With hybrid DFT (HSE06), we obtain for a La_Ba center in Ba₂OTe (P4/nmm) (Wyckoff position 2a (0.75, 0.25, 0)) a transition level ε(+1/0) measured from the VBM of 2.58 eV and a transition level ε(+1/0) measured down from the CBM of 0.02 eV.